Computed values

At the HSE06 (partly with r2SCAN force constants) + T-matrix and Boltzmann transport level, Ga on C's site in 3C-SiC (F-43m) (charge +2, 3 unpaired electrons, no free-carrier scattering) (remark: the same calculation in r2SCAN missed its lab check on dopants that give free carriers; the defect's scattering is probably a little low; leaves out scattering by the defect's spin or reorientation; may not be converged in the phonon mesh; rough, as it's largely extrapolated to long waves; from a small supercell, whose images affect the defect strongly) shows a 300 K lattice thermal conductivity at a defect density of 1E21 cm-3 of 75.6 W m⁻¹ K⁻¹.